First-principles data

Experiment gives PdO (P42/mmc) a cohesive energy of 741 kJ/mol, or 3.84 eV per atom (heats of formation). Experiment gives PdO (tetragonal, P42/mmc) a density of 8.3 g/cm³ (298 K). According to DFT (r2SCAN), PdO [Fm-3m] has a ρ of 8.87 g/cc and a cohesion energy of 3.64 eV/atom.
According to r2SCAN+rVV10, Cu<sub>2</sub>Se [P42<sub>1</sub>2] has a first-step O<sub>2</sub> uptake by mass of 3.9 %.